First-principles data

We ran r2SCAN+rVV10 on an unsupported (111) nanosheet comprising 3 cationic layers of orthorhombic Pca21-ZrO2 (polar axis c, with 4 × (O replaced by 2 F) on each face per 46 Å² cell) (remark: not checked against measurements; it may have no barrier to the lower form; only metastable) and found that its mean cation–O bond length for 3-coordinate O on the negatively polarized surface is 2.04 Å, its mean Bader charge qB of oxygen with 3 cation neighbours at the negatively polarised face is -1.25 e, its mean cation–O bond length for 4-coordinate O on the negatively polarized surface is 2.23 Å and its mean Bader charge qB of oxygen with 4 cation neighbours at the negatively polarised face is -1.35 e.
We ran r2SCAN+rVV10 on a free-standing (001) film of 6 cation layers cut from polar orthorhombic (Pca21) HfO2 (polar axis c, with 4 H2O taken up on each face per 26 Å² cell, faces named by its polarization as cut) (remark: not checked against measurements; the film left that phase as it relaxed, and what it became depends on the search) and found that its mean d(M–O_3c) at the P⁺ surface is 2.07 Å, its ⟨q_Bader⟩ of O_3c at the positive polar surface is -1.29 e, its average M–(μ_2-OH) bond length at the P+ surface is 2.17 Å, its average net Bader charge of 2-fold cation-coordinated OH at the positive polar surface is -0.69 e and its mean Bader charge of H2O bound to no cations (at the polarization's positive face) is -0.01 e.
When a freestanding Hf0.5Zr0.5O2 membrane with (001) faces and 6 cation layers, derived from the antipolar orthorhombic Pbca polymorph (indexed on a 10.0 × 5.2 × 5.1 Å cell, Hf and Zr in alternate planes, with 5 H2O taken up on each face per 53 Å² cell) is calculated with r2SCAN+rVV10 (remark: not checked against measurements), the mean bond distance from surface O to its 3 nearest-neighbor cations is 2.10 Å, the mean Bader charge of 3-coordinate oxygen at the surface is -1.32 e, the ⟨dM–OH⟩ for 1-coordinate surface OH is 2.11 Å, the avg. OH Bader charge (at the surface, bound to 1 cation) is -0.69 e, the mean surface M–(μ_2-OH) distance is 2.15 Å and the mean net Bader charge of OH bridging 2 cations at the surface is -0.68 e.